Calculated properties

compound, space group, case, functional, remark, result, observed
Al5 Ga1 P6, No. 21, -, HSE12, -, calculated band gap 2.53 eV, -
ordered YSb0.2As0.8, No. 71, -, DFT (PBEsol), without LO-TO splitting, highest zone-center phonon 226 cm⁻¹, -
K2 Se4 Tl1 V1, No. 121, "uniaxially strained by +2% along [001], zero transverse strain", hybrid DFT (HSE06), without LO-TO splitting, highest zone-center phonon 378 cm⁻¹, -
Ba2 Cd2 In1, No. 71, -, hybrid DFT (HSE06), -, density of states within about 0.2 eV of the Fermi level 0.647 states/eV per atom, -
Cs2NaSbSe4, I-42m, -, DFT (PBEsol), -, static dielectric constant 8.1, -
Mn1 Rh1 Sn1 Ti1, No. 216, -, hybrid DFT (HSE06), -, volume 14.6 Å³ per atom, -
γ-indium monoselenide, -, sheared by +3.38% between the [1-100] and [11-20] axes, rVV10, -, lowest optical phonon at the zone centre (negative if imaginary) 37.33 cm⁻¹, -
ordered Ta0.5Nb1.5Rh2In, No. 38, -, PET-OMat-S (machine-learned potential), -, shear modulus (Hill average) 33.31 GPa; Young's modulus (Hill average) 92.69 GPa; highest zone-centre vibration of the computed cell 234.2 cm⁻¹; energy of mixing from Ta2Rh2In and Nb2Rh2In in the I4/mmm structure -1.013 meV/atom; Poisson's ratio (Hill average) 0.391; longitudinal speed of sound in a polycrystal 4.192 km/s, -
Ga1 O6 Sc1 Zn3, No. 160, -, DFT (r2SCAN), -, electron effective mass 0.32 electron masses, -
Au1 Cs1 S2, No. 127, -, hybrid DFT (HSE06), -, calculated band gap 2.02 eV, -
Al1 Mg1 Sc1 Y1, No. 216, -, N12-SX, -, volume 23.0 Å³ per atom, -
Ca1 Cl2 I2 Rb2, No. 139, under 6 GPa pressure, DFT (PBEsol), -, volume 30.0 Å³ per atom, -
ordered KMgSb0.5P0.5, No. 99, "SL with (m, n) = (1, 1)", DFT (PBEsol), -, bulk modulus 27 GPa, -
N4 Ti1 V1 Zr2, No. 156, -, hybrid DFT (HSE06), -, calculated band gap 0.00 eV, -
Cu2 Hg1 Pb1 S4, No. 121, under 1 GPa pressure, WC, -, density of states within about 0.2 eV of the Fermi level 0.256 states/eV per atom, -
Co1 Cu1 In2, No. 44, -, DFT (r2SCAN), doubtful, lowest optical phonon at the zone centre (negative if imaginary) 25.90 cm⁻¹, -
ordered Si0.5Ge0.1Sn0.4, No. 119, -, PBEsol+D3(BJ), -, lowest optical phonon at the zone centre (negative if imaginary) 51.88 cm⁻¹, -
ordered Mg0.5Hg0.5Te, No. 156, -, hybrid DFT (HSE06), -, calculated band gap 1.00 eV, -
Ag1 Cd2 Ga1 O4, No. 31, -, MACE-MPA-0 (machine-learned potential), -, volume 15.6 Å³ per atom, -
Cl2 F4 Rb2 Zr1, No. 12, -, SevenNet-0 (machine-learned potential), -, lowest optical phonon at the zone centre (negative if imaginary) 35.69 cm⁻¹, -
Ca1 Cs1 P1, No. 129, -, r²SCAN+D3(BJ)-ATM+SOC, -, volume 34.2 Å³ per atom, -
silica, No. 182, sheared by +2.25% between the [11-20] and [1-100] axes, DFT (r2SCAN), -, long-wavelength refractive index (mean over directions) 1.446, "unstrained SiO2 (amorphous, fused silica): refractive index = 1.45 (visible)"
K4 P2 Pd1 S8, No. 2, -, DFT (LDA), -, calculated smallest direct gap 1.673 eV, -
Ag1 Au1 Be1 S4 Si1, No. 82, -, PET-OMat-S (machine-learned potential), doubtful: the cell and its end members may not have kept one structure, energy of mixing from BeAg2SiS4 and BeAu2SiS4 in the I-4 structure -3.105 meV/atom, -